NbAlCo4 (space group F-43m), 1 + 1 superlattice by PET-OMat-S (machine-learned potential) => G_VRH 71.06 GPa, Hill-averaged Young's modulus 191.1 GPa, highest Gamma-point phonon wavenumber of the calculated cell 386.1 1/cm, VRH Poisson's ratio 0.345, polycrystalline longitudinal sound velocity 6.091 km/s, polycrystalline transverse sound velocity 2.966 km/s